* Al2Mg3RhY3 [P-62m, hexagonal]: r²SCAN formation energy -0.42 eV/atom
* Na2NpO6Sr2 [C2/m, monoclinic]: r2SCAN+U field gradient Vzz (Na) -1.67 ×10²¹ V/m², field gradient's asymmetry (Na) 0.35, quadrupole coupling size (Na) 4.19 MHz, highest NQR line (Na) 2.14 MHz, field gradient Vzz (Sr) 7.54 ×10²¹ V/m², field gradient's asymmetry (Sr) 0.26
* CoRe2O8·4H2O [P-1, triclinic]: r2SCAN+U+rVV10 field gradient Vzz (Co) -11.0 ×10²¹ V/m², field gradient's asymmetry (Co) 0.35, quadrupole coupling size (Co) 112 MHz, highest NQR line (Co) 23.6 MHz, field gradient Vzz (Re) 4.12 ×10²¹ V/m², field gradient's asymmetry (Re) 0.99
* C10H12N2OS2 [P-1, triclinic]: r2SCAN+rVV10 field gradient Vzz (O) 17.1 ×10²¹ V/m², field gradient's asymmetry (O) 0.67, quadrupole coupling size (O) 10.6 MHz, highest NQR line (O) 2.95 MHz
* BaCr2P2 [I4/mmm, tetragonal]: r²SCAN mean Bader charge (Ba) 1.34 e, mean Bader charge (Cr) 0.83 e, mean Bader charge (P) -1.50 e
* Ga2IrNiRh4 [P4/mmm, tetragonal]: r²SCAN electrons per atom (filled shells, Ni 3d) 8.7, band centre from the Fermi level (filled shells, Ni 3d) -2.29 eV, electrons per atom (filled shells, Rh 4d) 8.3, band centre from the Fermi level (filled shells, Rh 4d) -2.88 eV, electrons per atom (filled shells, Ir 5d) 7.8, band centre from the Fermi level (filled shells, Ir 5d) -3.30 eV
* ZnIn5 [C2/m]: r²SCAN width of hyperbolic range 0.00 eV, mean interband ε2 from 800 to 2500 nm 46
* Bi2La3Te [Immm, orthorhombic]: r2SCAN+rVV10 interband ε2 (0.5 eV) 0.88, interband ε2 (0.75 eV) 0.30, interband ε2 (1 eV) 0.17, interband ε2 (1.25 eV) 0.45, interband ε2 (1.5 eV) 4.4, interband ε2 (2 eV) 8.6
* Pd2SrTi [P4/mmm, tetragonal]: r²SCAN colour CIELAB (L*) 77, colour CIELAB (a*) 5, colour CIELAB (b*) 16, colour CIELAB (C*) 17
* IrLi3O4 [C2/m, monoclinic]: r²SCAN Curie Weiss temperature -68 K
* Ba2MoO6Ta [Fm-3m, cubic]: r2SCAN+U volume 13.9 Å³/atom
* La6Pt13Zn4 [Im-3m, cubic]: r²SCAN quadrupole coupling size (Zn) 31.3 MHz, highest NQR line (Zn) 9.39 MHz
* Bi2CaO4 [Fdd2, orthorhombic]: r²SCAN elastic constant (C44) 35.8 GPa, elastic constant (C55) 40.1 GPa, elastic constant (C66) 11.0 GPa
* NiCo2Ti3(PO4)6 [R3]: r2SCAN+U shifted to the HSE06 gap refractive index at 589 nm (across c) 1.88, refractive index at 589 nm (along c) 1.90
* manganese(II) arsenate [P2_1/c, monoclinic]: r2SCAN+U Curie Weiss temperature -45 K
* Cl5RbV [Imm2, orthorhombic]: r2SCAN+U+rVV10 nearest neighbours (V–Cl) 2.20 Å, nearest neighbours (Rb–Cl) 3.16 Å